GGA-PBEsol run on SrMg5Ga2 (space group Immm, No. 71) finished: cell volume per atom = 23.6 A^3/atom